When a neutral aluminum-on-gallium antisite defect (Al(Ga)) (site 2 of 6) in Ga3AlN3P (space group P3m1) (48-atom host supercell, chemical potentials taken from the elemental phases) is calculated with r2SCAN meta-GGA, the energy of formation is -0.87 eV.